Calculated properties

formula & space group & system & method & remark & result \\
\hline
Ba5Zn4Ga & P4/mmm & - & HSE06 hybrid DFT & doubtful: it includes the strain energy of another functional's geometry & E_f -0.2 eV per atom \\
HfZrTi₂N₄ & P4/mmm & Ge-on-Ti substitution (Ge_{Ti}), 1 out of 8 & MS2 & - & electronic density of states near the Fermi level (within about 0.4 eV) 0.394 states/eV per atom \\
Ag₂InBS₄ & I-4 & (100) facet, t_film = 11.1 Å & r2SCAN meta-GGA & - & surface energy γ 0.7 J/m2 \\
ordered InP₀.₄Sb₀.₆ & Cm & neutral missing P atom (V_{P}) (site 1 of 2), 40 atoms/cell & r2SCAN meta-GGA & - & mean radial displacement of the defect's first coordination shell (positive outward) -0.304 angstrom; maximum host-atom displacement Δr_max 1.138 angstrom \\